{"formula": "CaLaCuGa intermetallic", "sg": "F4̄3m, No. 216", "case": "(110) face, 10.2 Å film", "xc": "HSE12s", "mean density of states in a window of roughly ±0.2 eV centred on EF [states/eV per atom]": 0.415}
{"formula": "molybdenum gallium carbide Mo₂GaC", "case": "slab model of the (101̄0) surface, about 8 Å thick, with In for the outermost Ga", "xc": "DFT (PBEsol)", "work function Φ [eV]": 4.30}
{"formula": "lanthanum palladium phosphide La₂Pd₄P₃", "sg": "I4̄m2, No. 119", "xc": "MACE-MPA-0 (machine-learned potential)", "formation energy per atom [eV/atom]": -1.09}
{"formula": "Mg2Sc3Pd4", "sg": "P-3m1", "xc": "SevenNet-l3i5 (machine-learned potential)", "volume per atom [Å³ per atom]": 18.1}
{"formula": "barium niobium silver oxide BaNb₆AgO₉", "sg": "Cm, No. 8", "case": "close pair", "xc": "HSE06 hybrid DFT", "mean density of states in a window of roughly ±0.4 eV centred on EF [states/eV per atom]": 0.150}
{"formula": "titanium cobalt phosphide TiCo₂P₂", "sg": "I4/mmm, No. 139", "xc": "r2SCAN meta-GGA", "mean density of states in a window of roughly ±0.4 eV centred on EF [states/eV per atom]": 0.478, "electron spin polarization in an energy window around EF [%]": 6.98, "largest on-site spin moment [μ_B]": 0.607}
{"formula": "TaW2Mo", "sg": "Immm", "case": "(010) surface, 4.5 Å film", "xc": "vdW-DF3-opt1", "calculated band-gap energy [eV]": 0.00}
{"formula": "NiAuTe4", "sg": "P2/m", "case": "Al substituting for Au, 1 in 4", "xc": "r2SCAN meta-GGA", "lattice constant a [angstrom]": 5.327, "cell parameter along the b axis [angstrom]": 3.984, "unit cell dimension c [angstrom]": 7.143, "⟨d⟩ from the doped site to its 6 NNs [angstrom]": 2.767, "relative change in volume per atom [%]": -3.423}